Computed values

IrPt₃Ag₄As [Amm2, orthorhombic] was studied in r2SCAN+rVV10, where its atomic volume equals 16 A^3/atom.
Within perturbation theory (r2SCAN), Ag₂Sn₂Ge₃P₆ [I4̄2m, tetragonal] (temperature: 300, bands: hse06, carriers: holes, doping: 19) is found to have a high-frequency dielectric constant ε∞ used in the AMSET calculation of 15.0.
Ba₄La₄AlTi₇O₂₁N₃ [P1, triclinic] was studied in r2SCAN meta-GGA, where its atomic volume equals 12 A^3/atom.
Within r2SCAN+U, MgCoCrO₄ [Imma, orthorhombic] is found to have a B0 of 186 GPa.